Computed values

* Al2PSb in R3m, at p = 1 GPa: GGA-PBEsol lattice constant a 4.082 Å, lattice constant c 40.20 Å, density 3.550 g/cm³, mean distance to the nearest neighbour 2.452 Å, shortest distance from P to its first shell of neighbours 2.359 Å, longest distance from P to its first shell of neighbours 2.451 Å